First-principles data

When a surface Al atom (bonded to 3 N; 2.1 Å below the adsorbate-free surface's top heavy atom) beside reacted GaMe3 (split into C2H6Ga (on Al and F) and CH3 (on Al)) on partially F-terminated AlN(0001) (three F to every four top Al atoms) (coverage 1.00 per nm²) is calculated with r2SCAN ΔSCF on r2SCAN+rVV10 geometries (remark: its lab check passed, but had no case like this; the slab has an unscreened polarization field; other products may be lower), the core-hole screening contribution to the Al 2p3/2 BE shift relative to the substrate signal is 0.19 eV. We ran RPBE ΔSCF on r2SCAN+rVV10 geometries on an O atom (bonded to C) of intact adsorbed tricarbonyl(1,3-cyclohexadiene)ruthenium on Mo(110) surface with a 1/2 ML (2×1) oxygen overlayer in threefold sites (coverage 0.89 per nm²) (remark: not checked against measurements; a bond of the surface opens) and found that its core-level O 1s binding-energy shift (relative to O bonded to C in gaseous Ru(chd)(CO)3, after adding the adsorbate-free surface's work function) is -1.43 eV. When an In atom (bonded to 5 O; 3.42 Å from the defect) at interstitial H (charge -1; as H on metal; nearest metals Zn at 1.7 Å, In at 1.9 Å, In at 2.3 Å, In at 3.1 Å and In at 3.4 Å) in amorphous indium zinc oxide with an atomic In:Zn ratio of 5:1 is calculated with DFT (r2SCAN) (remark: such values missed their lab check, which had only other elements; a learned potential made the glass; usually not the lowest form at this charge), the ¹¹⁵In quadrupolar coupling constant C_Q is 133 MHz and the electric-field-gradient (EFG) asymmetry η is 0.60. When interstitial H in a non-crystalline In-Ga-Sn mixed oxide (In:Ga:Sn = 4:1:1 by moles of metal) (155-atom sample no. 5) is calculated with HISS + transition-state theory with r2SCAN prefactors (remark: a learned potential made the glass; the activation energy is too high, to judge by measurements on In-Ga-Zn oxides), the log10 D (cm²/s) at 100 °C, q = +1 is -20.5, the log10 D (cm²/s) at 200 °C, q = +1 is -16.5, the log10 D (cm²/s) at 300 °C, q = +1 is -13.8 and the log10 D (cm²/s) at 400 °C, q = +1 is -12.0. When an O atom (bonded to 3 In and 1 Zn; 3.08 Å from the defect) at an O vacancy with one H 3.3 Å away (charge -1; as H on metal; the missing O was bonded to 2 In and 2 Zn; the metals nearest to the vacant site are In at 1.6 Å, Zn at 1.8 Å, Zn at 2.0 Å, Zn at 2.3 Å and Zn at 3.6 Å) in amorphous indium gallium zinc oxide with an atomic ratio of In:Ga:Zn = 5:1:6 is calculated with DFT (r2SCAN) (remark: not checked against measurements; a learned potential made the glass; it may ionize in a larger cell; metals trap two of the electrons, and in HSE06 such forms are almost never as stable as charge +1; without the cell's charged background, about 0.2 eV higher per unit of positive charge; with the core hole its sign may differ), the initial-state ΔBE(O 1s) vs. the O mean in the defect-free film is -0.36 eV and the initial-state O 1s core-level shift (CLS) from the same atom's binding energy in the pristine structure is 0.09 eV. When the entrance-channel complex of the gas-phase GeH$_{2}$(OH)$_{2}$ + H$_{2}$O → GeH(OH)$_{3}$ + H$_{2}$ protolysis (singlet) is calculated with ωB97X-D3(BJ), the entropy relative to the separated reactants at 298 K and 1 bar is -124.0 J/(mol K) and the Hirshfeld group charge Q of the atoms originating from the first reactant is -0.01 e. We ran DFT (r2SCAN) on a complex of substitutional beryllium on the gallium site and substitutional phosphorus on the nitrogen site in wurtzite gallium(III) nitride (No. 186) (charge +1, C1 symmetry, local vibrational mode: the 6th highest of 8, in a phonon gap) and found that its mode kinetic energy fraction on the defect Be is 0.33, its kinetic energy distribution (KED) fraction for the more strongly contributing of 2 N atoms located 1.68 Å from the defect Be is 0.21, its normalized kinetic energy distribution (KED) weight in the mode for a neighboring N atom 1.73 Å away from the defect's Be is 0.16, its kinetic energy distribution (KED) fraction for one gallium atom in the vicinity of the defect is 0.06, its fractional contribution to the mode kinetic energy from a P neighbour 2.14 Å away from the Be of the defect is 0.05 and its fraction of the mode's kinetic energy on an N atom 1.68 Å from the defect's Be (smaller fraction of 2 such atoms) is 0.02. When the gas-phase reaction GaCl2(OAc) → GaCl2 + OAc is calculated with a collision-limit estimate on CCSD(T)//PBE0-D3(BJ) (remark: not checked against measurements; the program warned about an electronic state), the upper bound on log10(k∞/s⁻¹) at 200 °C is -30.9, the upper bound on log10(k∞/s⁻¹) at 300 °C is -22.1 and the upper bound on log10(k∞/s⁻¹) at 400 °C is -15.9. We ran RPBE//r2SCAN+rVV10 on the reaction Zr-O-H* + ZrCl4 → Zr-O-ZrCl3* + HCl (next cycle's ligand exchange; following O-H* + ZrCl4 → O-ZrCl3* + HCl and then O-ZrCl3* + H2O → O-ZrCl2(OH)* + HCl and then O-ZrCl2(OH)* + H2O → O-ZrCl(OH)2* + HCl and then O-ZrCl(OH)2* + H2O → O-Zr(OH)3* + HCl; the grafted Zr is bonded to one O and one OH of the surface) on α-cristobalite SiO$_{2}$(101) surface with 4.9 single silanol groups/nm² (1.63 nm² cell) (remark: r2SCAN+rVV10 missed its lab check on barriers; a lower path may exist) and found that its forward barrier from the adsorbed state is 0.78 eV, its saddle-point energy relative to the reactant asymptote is 0.49 eV, its reverse activation energy relative to the adsorbed products is 0.08 eV and its overall E$_{a}$ (max. rise from any state to a later state, incl. desorption) is 0.78 eV. When the first intermediate in the aqueous cleavage of the In-O bond of In(OH)2(H2O)-OGa(OH)2(H2O) (a cluster model of an oxide of In, Ga, Zn or Sn, such as IGZO or ITO) by oxalic acid (3 further explicit waters, etchant at 1 mol/L, a path on which the metal first binds the new group; at this point: with the bond whole and a new group other than water on the metal) is calculated with ωB97M-V/SMD//B3LYP-D4, the Wiberg bond index of the In–O bond to the leaving group is 0.35. We ran DFT (r2SCAN) on Bi at the coincidence interface of Cu(111) with Ta-terminated rock-salt TaN(111) (substituting on the most compressed Cu site, one solute atom per 0.72 nm², matched at 13:9 surface cells, rotated by 13.9°, TaN strained by -2.3% and -2.3%) (remark: not checked against measurements; an idealized interface, with no sites tried inside the TaN; the partner has distorted) and found that its E$_{seg}$ vs. substitutional solute in bulk Cu (E$_{seg}$ < 0: segregation favored) is 0.79 eV. We ran LAK on r2SCAN geometries on an O atom (bonded to 3 In and 1 Zn; 2.70 Å from the defect) at an O vacancy with one H 2.5 Å away (charge -1; as H on metal; the missing O was bonded to 4 In; the metals nearest to the vacant site are In at 1.9 Å, In at 2.0 Å, In at 2.5 Å, In at 2.7 Å and Ga at 3.6 Å) in low-density amorphous structure of InGaZnO$_{4}$ at 5.53 grams per cubic centimetre (remark: such values missed their lab check; a learned potential made the glass; metals trap two of the electrons, and in HSE06 such forms are almost never as stable as charge +1; includes a lasting rearrangement of the glass) and found that its C_Q(¹⁷O) is 0.67 MHz.